Calculated properties

* oxygen vacancy near the a-HfO2/a-In2O3 interface, distance to interface 2 = 4.2 Å, in a-In2O3, In coordination number 4: HISS (remark: one site in one model; shallow levels aren't counted; the defect moves or rebonds away from this site; a lower structure may be missing) stable charge state q for any E_F in the a-In2O3 gap 2 e